Calculated properties

a mean-field microkinetic model on RPBE//rev-vdW-DF2 (worse than guessing on published processes) run on rhodium thermal ALD on Rh(111), metal precursor [RhCl(CO)2]2, co-reactant CH3CH2OH, doses: 10 Pa for 2 s then 100 Pa for 10 s, with 5 s purges (remark: this model missed its lab check; the model has no sink for the precursor's carbon, so any that stays limits growth; unlimited, CVD-like growth from an endless supply of gas) finished: net number of Rh atoms deposited per unit area per cycle at 200 °C = 6.5 atoms/nm², net number of Rh atoms deposited per unit area per cycle at 300 °C = 540 atoms/nm²